{"compound": "BaO", "space_group": "P4/nmm", "system": "using the PbO cell parameters", "expt.": "unstrained BaO (phase not stated): electron mass = 0.59 m_e (600 K, Hall mobility)", "method": "rev-vdW-DF2", "CBM effective mass [m_0]": 0.42}
{"compound": "Fe3NiP4", "space_group": "Pm", "system": "uniaxial strain ∥ [100]: +3%", "method": "optB88-vdW", "electronic density of states near the Fermi level (within about 0.2 eV) [states/eV per atom]": 0.437, "strain energy E_s [meV atom⁻¹]": 9.993, "uniaxial stress (+ tensile, − compressive) [GPa]": 8.897}
{"compound": "BiMn2SbO6", "space_group": "R3", "method": "PBEsol", "atomic volume [Å³/atom]": 12}
{"compound": "ordered Ta0.625Nb0.375C", "space_group": "R3m", "method": "PET-OMAD-S (machine-learned potential)", "remark": "without LO-TO splitting", "highest optical phonon frequency at Γ [cm-1]": 691}